Simulation summary

C7H5FO3 [P2_1/c] was studied in HSE, where its calculated band-gap energy equals 3.75 eV.

Within HSE, SrSbO3 [P2_1/c] is found to have a calculated band-gap energy of 2.01 eV.

ZrMnS4 [P2/m] was studied in HSE, where its calculated band-gap energy equals 0.72 eV.

Rb2Zr(IO3)6 [R-3] was studied in HSE, where its calculated band-gap energy equals 4.72 eV.

Within HSE, RhBa4SbO8 [Cmmm] is found to have a calculated band-gap energy of 1.85 eV.

C15H11AgCl3N5O3 [P-1] was studied in HSE, where its calculated band-gap energy equals 2.93 eV.

Within r²SCAN+rVV10, PaTl5S4 [C2/m] is found to have a calculated band-gap energy of 0.00 eV.

CaNiZn11 [C2/m] was studied in r²SCAN, where its calculated band-gap energy equals 0.00 eV.

Within HSE, CuMnTiS4 [Imma] is found to have a calculated band-gap energy of 0.00 eV.

Within HSE, CuCePbS4 [P2_1/m] is found to have a calculated band-gap energy of 0.00 eV.

Within HSE, PdTi2Ge2 [P4/mbm] is found to have a calculated band-gap energy of 0.00 eV.

O3-NaVS2 [R-3m] was studied in HSE, where its calculated band-gap energy equals 1.37 eV.

BaNiIrZn [R3m] was studied in r²SCAN, where its calculated band-gap energy equals 0.00 eV.

Within HSE, β-lithium ferrophosphate is found to have a calculated band-gap energy of 4.17 eV.

Within r²SCAN+U, Fe4SrBaO8 [Imm2] is found to have a calculated band-gap energy of 3.46 eV.

Within HSE, GaCuI2Br2 [C2] is found to have a calculated band-gap energy of 3.11 eV.